Computed values

Task: estimate the r2SCAN ΔSCF on r2SCAN+rVV10 geometries result for a Zn atom (in C2H5Zn; bonded to C, and to O of the surface) of the adsorbed product of the step ZnEt2 → ZnEt* + Et* on wurtzite (B4) ZnO with a bare (101̄0) surface (areal coverage of 0.75 per square nanometer) (remark: its lab check passed, but had no case like this; the product may have lower forms).
Answer: Zn 2p3/2 binding energy shift relative to the substrate peak 1.51 eV, Zn 2p3/2 initial-state shift vs. the substrate line 1.78 eV and relaxation contribution to the Zn 2p3/2 chemical shift with respect to the substrate peak -0.27 eV